DFT results

PBE0-D3(BJ) run on gas-phase reaction RuCpI(CO)2 → RuCp(CO)2 + I finished: Ru-L bond length in the reactant (L = leaving ligand, bound through I) = 2.690 angstrom, total Wiberg-Mayer bond index to the leaving ligand = 0.58, relaxed force constant of the bond that breaks = 143 N/m, Bader charge of the leaving ligand in the reactant = -0.39 e, electronic dissociation energy with fragments kept at their geometries in the reactant = 278 kJ mol⁻¹